Computed values

compound & case & functional & remark & ¹¹⁵In C_Q [MHz] \\
\hline
amorphous InGaZnO4 (cooled at 270 K/ps) & In atom (bonded to 5 O and 1 H; to 6 O without the defect; 2.04 Å from the defect) at an O vacancy holding one H (charge +1; as H on metal; the missing O was bonded to 2 In and 2 Zn; nearest metals Zn at 1.7 Å, Zn at 2.0 Å, In at 2.1 Å, In at 3.0 Å and In at 3.5 Å) & HSE06 on r2SCAN geometries & such values missed their lab check, which had only other elements; a learned potential made the glass & 279 \\